Computed values

formula & symmetry & case & theory & remark & result \\
\hline
AgZnAl2 & R-3m & (0001) surface, ending in Al over Ag & r²SCAN & - & vacuum work function 4.3 eV \\
diamond-cubic C & Fd-3m & As_i migration, 1+ charge state, unpaired electrons: 2 & HSE06 & If the spin changes on the way, to 0 unpaired electrons, the barrier in r2SCAN could be as low as 7.98 eV; If the spin changes on the way, to 0 unpaired electrons, the barrier in HSE06 could be as low as 7.86 eV & migration barrier in all three dimensions 8.40 eV \\
ordered MgSn0.5Si0.5P2 & I-4 & silicon vacancy (VSi), under the most favorable growth conditions for the defect & r²SCAN with HSE06 band edges & - & midgap formation energy 1.91 eV \\
BiIn3S4 & Cc & Sn on In's site, site 4a at 0.03 0.39 0.78 & HSE06 & - & (+/0) CTL above the VBM 1.19 eV; (+/0) CTL below the CBM 0.01 eV \\
Ti2Ge3Si & C2221 & dilute As solute & r²SCAN & it replaces Si & enthalpy of solution at saturation 0.32 eV; change in volume on solute incorporation 2.6 Å³ per solute atom \\
O5TaV & P21/c & vanadium vacancy (Vac_V), at (0.15, 0.74, 0.56) on a 4e lattice site & HSE06 & - & (3+/2+) CTL above the VBM 0.17 eV; (3+/2+) CTL below the CBM 3.43 eV; (0/−) CTL above the VBM 2.21 eV; (0/−) CTL below the CBM 1.39 eV; (−/5−) CTL above the VBM 2.72 eV; (−/5−) CTL below the CBM 0.88 eV \\
InNdNi2 & Pmma & (101) surface plane, outermost layer Nd, subsurface Ni & r²SCAN & - & vacuum work function 2.9 eV \\
B3Ti2 & Cmcm & (001) surface plane, outermost layer B3Ti2, subsurface B3Ti2 & r²SCAN & - & outward shift δz of outer Ti atoms with respect to mid-slab 0.05 Å; outward shift δz of outer B atoms with respect to mid-slab -0.05 Å \\
Ga5Ni & I4/mcm & Ga–Ni antisite pair, charge: 0 & r²SCAN & - & E_f (close antisite pair) 1.42 eV \\
ordered Hf0.5Ti0.5O2 & P2/c & titanium self-interstitial (Ti_i) & r²SCAN with HSE06 band edges & further charges may be stable & emission bandwidth at 300 K for hole capture by a center of charge +3 0.58 eV \\
O7Sr2Ta2 & Cmcm & oxygen vacancy (VO), 8f (0, 0.21, 0.01) & HSE06 & further charges may be stable; The perfect crystal gains by a distortion that a defect or a carrier set off in another calculation, so it is probably unstable at 0 K, and these numbers are for the undistorted form & (2+/+) CTL above the VBM 4.08 eV; (2+/+) CTL below the CBM 0.35 eV \\
beta-V2O5 & P21/m & interstitial O & r²SCAN+rVV10 with HSE06 band edges & - & zero-phonon energy for hole capture at a centre of charge 0 2.00 eV; relaxation energy E_rel (hole capture, initial charge 0) 0.93 eV; PL peak position for radiative hole capture by the 0 charge state 1.07 eV; emission bandwidth at 300 K for hole capture by a center of charge 0 0.66 eV \\
rock salt HRb & - & interstitial copper (Cu_i), under the most favorable growth conditions for the defect & r²SCAN+rVV10 with HSE06 band edges & - & ΔEf(q = +3) with the Fermi energy at the VBM -1.59 eV; ΔEf(q = +2) with the Fermi energy at the VBM -1.49 eV; ΔEf(q = +1) with the Fermi energy at the VBM -1.12 eV; ΔEf(q = 0) with the Fermi energy at the VBM 2.67 eV; ΔEf(q = -1) with the Fermi energy at the VBM 6.57 eV \\
GaNi2SbTi2 & I-42d & titanium vacancy (VTi) & r²SCAN with HSE06 band edges & further charges may be stable & (0/−) CTL above the VBM 0.39 eV; (0/−) CTL below the CBM 0.32 eV; (−/2−) CTL above the VBM 0.54 eV; (−/2−) CTL below the CBM 0.17 eV; (2−/3−) CTL above the VBM 0.61 eV; (2−/3−) CTL below the CBM 0.10 eV \\
wurtzite AlN & P63mc & Be on Al's site next to Be on Al's site & HSE06 & the host may rearrange around Be_Al–Be_Al(+1); shallow levels aren't counted & maximum stable defect charge q 1 e \\
Au2CuMg2Sc2Zn & P-4m2 & (001) surface plane, outermost layer a half layer of AuZn, subsurface ScMg & r²SCAN & - & outward shift δz of outer Au atoms with respect to mid-slab -0.18 Å; outward shift δz of outer Zn atoms with respect to mid-slab 0.03 Å \\
PrSbTe & P4/nmm & Sb and Te on each other's sites, charge: 0 & r²SCAN+rVV10 & - & E_f (close antisite pair) 1.41 eV \\
CsNaTiO3 & Cmcm & Ti on Na's site & r²SCAN with HSE06 band edges & - & zero-phonon energy for hole capture at a centre of charge +2 3.11 eV; relaxation energy E_rel (hole capture, initial charge +2) 1.25 eV; mean phonon energy Eph for capture of a hole by the +2 charge state 68 meV; Huang–Rhys factor (lower bound) for hole capture in the +2 charge state 18.3; classical hole capture barrier from the configuration coordinate diagram (initial charge +2) 0.69 eV; PL peak position for radiative hole capture by the +2 charge state 1.86 eV \\
epsilon-Bi2O3 & Pccn & Mg on Bi's site & r²SCAN with HSE06 band edges & - & emission FWHM at 300 K for electron capture in charge state 0 0.66 eV \\
S3Sr & P-421m & chlorine substitutional on sulfur (ClS), at (0.18, 0.68, 0.47) on a 4e lattice site & HSE06 & - & (+/0) CTL above the VBM 0.68 eV; (+/0) CTL below the CBM 1.91 eV; (0/−) CTL above the VBM 1.19 eV; (0/−) CTL below the CBM 1.40 eV \\
ordered BaSe0.8S0.2 & Immm & bromine substitutional on selenium (BrSe), Wyckoff site 4j, x = 0.5, y = 0, z = 0.3, optimal growth conditions for forming the defect & r²SCAN+rVV10 with HSE06 band edges & - & midgap formation energy -1.23 eV \\
Dy2K3Te6Y & C2/m & neutral tellurium vacancy (VTe), under Te-rich conditions, 4i site with fractional coordinates 0.24, 0, 0.71 & r²SCAN+rVV10 & - & formation energy before geometry optimization 4.56 eV; change in total magnetic moment excluding 4f moments 0.0 μ_B \\
ClSeY & Pmmn & - & r²SCAN+rVV10 & - & energy per unit area required to peel a layer from the bulk 13.6 meV/Å²; energy per atom required to isolate a layer from the bulk 51 meV/atom; monolayer ionization potential 6.60 eV; depth of the monolayer conduction band minimum below the vacuum level 3.82 eV \\
ε-Au3In & - & (100) surface plane, outermost layer Au3In, subsurface Au3In & r²SCAN & - & surface energy 0.8 J m⁻² \\